Computed values

| crystal | symmetry | system | functional | remark | e²qQ/h (⁹¹Zr) [MHz] |
|---|---|---|---|---|---|
| monoclinic ZrO2 | P21/c | S on O's site, charge +1, spin 1/2, on the O site with 3 Zr at a mean 2.09 Å, about C1 symmetry, nucleus: Zr with 6 O at 2.06 to 2.27 Å and 1 S at 2.45 Å, 2.45 Å from the atom with the most spin | DD-PBE0 on HSE06 geometries | this charge is never the stable one; the sign means little, as η is near 1 | 34.9 |